Simulation summary

ReS4Sn in P-6m2, neutral Sn vacancy (VSn), 24-atom supercell, elemental reference states
functional: PET-OMat-S (machine-learned potential)
remark: doubtful: it includes the strain energy of another functional's geometry
formation energy: 3.0 eV

AlAs2In2Sb in I-4m2, neutral Al antisite on the Sb site (AlSb), biaxially strained by -3% in the (001) plane (ordered-cell indices), supercell of 30 atoms, chemical potentials of the pure elements
functional: PBEsol
remark: doubtful: it includes the strain energy of another functional's geometry
formation energy: 1.2 eV

H2NaO2Rb in Pm, neutral H vacancy (VH) (site 2 of 2), 48-atom supercell, elemental reference states
functional: PBEsol
remark: doubtful: it includes the strain energy of another functional's geometry
formation energy: 2.9 eV

Hf3W3C5 in Cm, neutral W-on-Hf antisite (site 2 of 2), 33-atom cell, from the pure elements
functional: PBEsol
formation energy: 2.3 eV